DFT results

| formula | symmetry | case | method | remark | formation enthalpy [eV atom⁻¹] | observed |
|---|---|---|---|---|---|---|
| Sc4ZrAg | P4/mmm | - | DFT-PBEsol | - | -0.1 | - |
| LiCuAg3Zn4 | Imm2 | - | DFT-PBEsol | - | -0.1 | - |
| AuLa5Sn2 | Pbam, No. 55 | - | DFT-PBEsol | - | -0.7 | - |
| MoRuV | P4/nmm, No. 129 | - | SOGGA | doubtful: it includes the strain energy of another functional's geometry | -0.1 | - |
| Ta2W3S10 | Cm | sheet, 1 layer | rVV10 | - | -0.9 | - |
| PdSr2Zn | R3m, No. 160 | - | DFT (LDA) | doubtful: it includes the strain energy of another functional's geometry | -0.4 | - |
| TaVCo | P4/nbm | - | DFT-HSE06 | - | 0.1 | - |
| B3Os2 | P63/mmc, No. 194 | - | DFT (LDA) | doubtful: it includes the strain energy of another functional's geometry | -0.3 | - |
| Ni3Sb | I4/mmm, No. 139 | - | DFT-PBEsol | - | -0.2 | Ni3Sb (δ, Pmmn): formation enthalpy = -75.3 kJ/mol |
| IrNi2PtSc2 | C2/m, No. 12 | - | DFT-r2SCAN | - | -0.8 | - |
| IrCo3Ni2 | P3m1 | - | DFT-r2SCAN | doubtful: it includes the strain energy of another functional's geometry | 0.0 | - |
| Cu4GeSe6Si | Cm, No. 8 | - | rSCAN | doubtful: it includes the strain energy of another functional's geometry | -0.3 | - |
| B2Pt5 | C2/c, No. 15 | - | DFT-PBEsol | - | -0.2 | - |
| BCaPdPt3 | P6/mmm, No. 191 | - | DFT-PBEsol | - | -0.7 | - |
| Zr2Pd2Au | Cmcm | - | DFT-r2SCAN | - | -0.7 | - |
| BrCl2CsPb | P4/mbm, No. 127 | - | DFT-PBEsol | - | -1.5 | - |